Calculated properties

Crystal & Space group & System & Theory & Result \\
\hline
Cu2 Hg1 In2 S5 & Cm & chromium-on-copper substitution & the study of a defect (r²SCAN, against HSE06's band edges) & defect's formation energy in mid-gap, under the growth that favours it 1.40 eV \\
As1 In1 Si1 & Imm2 & interstitial fluorine atom & the study of a defect (r²SCAN+rVV10, against HSE06's band edges) & defect's formation energy in mid-gap, under the growth that favours it 1.28 eV; interstitial's formation energy in mid-gap, from its element -2.97 eV \\